Calculated properties

Task: estimate the r²SCAN+rVV10 on rev-vdW-DF2 geometries result for an ordered monolayer of the thiol C6H5F9S (R-SH → RS* + ½ H2, R = 1H,1H,2H,2H-perfluorohexyl) on pristine Cu(111) (grafting density 3.64 molecules/nm², 2 per simulation cell) (remark: not checked against measurements).
Answer: substrate workfunction (WF) before SAM deposition 4.93 eV